First-principles data

At the r²SCAN+rVV10 shifted to the HSE06 gap level, Ba2LaGaS5 [P-1] shows a refractive index at 38° from [001] at a wavelength of 589 nm of 2.33, a n (λ = 589 nm, E at 24° to a) of 2.33 and a b-axis refractive index at 589 nm of 2.38.

According to r²SCAN+U+rVV10 shifted to the HSE06 gap, TlCrH2Cl8 [P-1] has a n (λ = 589 nm, E at 37° to a) of 1.91, a refractive index for 589 nm light polarised at an angle of 39° to the b-axis of 1.98 and a refractive index at 3° from [001] at a wavelength of 589 nm of 2.14.

At the r²SCAN+U shifted to the HSE06 gap level, Ag5 Cr2 F12 [C2/m] shows a refractive index for 589 nm light polarised at an angle of 5° to the b-axis of 0.61, a refractive index (589 nm, nearly ⊥ ab plane) of 2.17 and a n (λ = 589 nm, E at 5° to a) of 2.65.

According to r²SCAN shifted to the HSE06 gap, Ca1 I1 O6 Sc1 [P3̄1c] has a refractive index at 589 nm (E ⊥ c) of 1.89 and a refractive index n in the crystallographic c direction at λ = 589 nm of 1.79.

According to r²SCAN shifted to the HSE06 gap, PbAlO(BO3) [Pnma] has a refractive index n along [100] at λ = 589 nm of 1.95, a b-axis refractive index at 589 nm of 2.08 and a refractive index n in the crystallographic c direction at λ = 589 nm of 2.04.

At the r²SCAN shifted to the HSE06 gap + SOC level, Sr2MgBiSb [Cmc21] shows a refractive index n along [100] at λ = 589 nm of 3.68, a b-axis refractive index at 589 nm of 4.01 and a refractive index n in the crystallographic c direction at λ = 589 nm of 3.95.

According to r²SCAN shifted to the HSE06 gap, Ba3WO6 [R-3] has a refractive index at 589 nm (E ⊥ c) of 2.03 and a refractive index n in the crystallographic c direction at λ = 589 nm of 2.00.

At the r²SCAN shifted to the HSE06 gap level, Ca3 Na2 Pu1 S6 [C2/m] shows a refractive index at 13° from [001] at a wavelength of 589 nm of 2.35, a b-axis refractive index at 589 nm of 2.34 and a n (λ = 589 nm, E at 33° to a) of 2.37.

According to r²SCAN shifted to the HSE06 gap, Am1 F6 Na2 [P1̄] has a n (λ = 589 nm, E at 10° to a) of 1.59, a refractive index at 14° from [001] at a wavelength of 589 nm of 1.61 and a refractive index for 589 nm light polarised at an angle of 15° to the b-axis of 1.63.

At the r²SCAN+rVV10 shifted to the HSE06 gap level, Br2 O4 Rb5 Sb1 [Amm2] shows a refractive index n along [100] at λ = 589 nm of 1.69, a b-axis refractive index at 589 nm of 1.68 and a refractive index n in the crystallographic c direction at λ = 589 nm of 1.70.

At the r²SCAN+rVV10 shifted to the HSE06 gap level, C₅H₅AgO₄ [C2/c] shows a n (λ = 589 nm, E at 51° to a) of 1.62, a refractive index at 36° from [001] at a wavelength of 589 nm of 1.73 and a b-axis refractive index at 589 nm of 1.75.

According to r²SCAN shifted to the HSE06 gap, Ca1 Na2 O4 Pb1 [P2/m] has a refractive index at 40° from [001] at a wavelength of 589 nm of 1.96, a b-axis refractive index at 589 nm of 2.04 and a n (λ = 589 nm, E at 21° to a) of 2.12.

According to r²SCAN+rVV10 shifted to the HSE06 gap, C14H14Cl2N2OZn [P-1] has a n (λ = 589 nm, E at 23° to a) of 1.61, a refractive index at 44° from [001] at a wavelength of 589 nm of 1.91 and a refractive index for 589 nm light polarised at an angle of 38° to the b-axis of 2.50.

At the r²SCAN shifted to the HSE06 gap level, orthorhombic distrontium silicide [Pnma] shows a refractive index n along [100] at λ = 589 nm of 3.92, a b-axis refractive index at 589 nm of 3.91 and a refractive index n in the crystallographic c direction at λ = 589 nm of 4.64.

At the r²SCAN+rVV10 shifted to the HSE06 gap level, Br6 Li1 Pa1 [C2] shows a n (λ = 589 nm, E at 4° to a) of 2.03, a b-axis refractive index at 589 nm of 2.05 and a refractive index (589 nm, nearly ⊥ ab plane) of 2.06.

At the r²SCAN+U+rVV10 shifted to the HSE06 gap level, F6 Fe1 [C2/c] shows a b-axis refractive index at 589 nm of 1.57, a n (λ = 589 nm, E at 5° to a) of 1.58 and a refractive index (589 nm, nearly ⊥ ab plane) of 1.90.

At the r²SCAN shifted to the HSE06 gap level, ordered LiHg₀.₅Zn₀.₅F₃ [R3] shows a refractive index at 589 nm (E ⊥ c) of 1.60 and a refractive index n in the crystallographic c direction at λ = 589 nm of 1.57.

At the r²SCAN+U shifted to the HSE06 gap level, B4 Mo3 O12 Sr1 [P1] shows a refractive index at 46° from [001] at a wavelength of 589 nm of 1.87, a n (λ = 589 nm, E at 43° to a) of 2.00 and a refractive index for 589 nm light polarised at an angle of 30° to the b-axis of 2.04.

At the r²SCAN shifted to the HSE06 gap level, Cd1 Pb1 S2 [R3̄m] shows a refractive index at 589 nm (E ⊥ c) of 3.64 and a refractive index n in the crystallographic c direction at λ = 589 nm of 3.85.

At the r²SCAN+rVV10 shifted to the HSE06 gap level, I4 In1 K2 Rb1 [P2/m] shows a refractive index at 589 nm nearly normal to the bc plane of 1.97, a b-axis refractive index at 589 nm of 1.98 and a refractive index at 6° from [001] at a wavelength of 589 nm of 1.99.

According to r²SCAN+rVV10 shifted to the HSE06 gap, C4 N5 S3 [P1̄] has a n (λ = 589 nm, E at 35° to a) of 1.55, a refractive index for 589 nm light polarised at an angle of 52° to the b-axis of 2.28 and a refractive index for 589 nm light polarised at an angle of 43° to the b-axis of 5.07.

At the r²SCAN+rVV10 shifted to the HSE06 gap level, As2 Ni1 Rb2 [Cmcm] shows a refractive index n along [100] at λ = 589 nm of 3.60, a b-axis refractive index at 589 nm of 3.02 and a refractive index n in the crystallographic c direction at λ = 589 nm of 3.59.

At the r²SCAN+rVV10 shifted to the HSE06 gap level, Ag3 I1 Te1 [R3] shows a refractive index at 589 nm (E ⊥ c) of 3.21 and a refractive index n in the crystallographic c direction at λ = 589 nm of 3.32.

At the r²SCAN shifted to the HSE06 gap level, SrRuO4F [C2/m] shows a b-axis refractive index at 589 nm of 1.91, a n (λ = 589 nm, E at 35° to a) of 1.97 and a refractive index at 44° from [001] at a wavelength of 589 nm of 2.19.